Computed values

Crystal & Space group & System & Method & net magnetic moment μ [μ_B/atom] \\
\hline
GaCd5Mn2 & Pbam, #55 & on the lattice of Mn2Zn5Ga & MS0 & 0.73 \\